First-principles data

V₃Cr₂ [R-3m, no. 166] by BEEF-vdW -> near-Fermi-level density of states (DOS, window half-width ≈ 0.2 eV) 1.015 states/eV per atom